{"compound": "Zr3TaSe8", "space_group": "P-3m1", "method": "r2SCAN+rVV10", "ΔHf [eV per atom]": -1.4}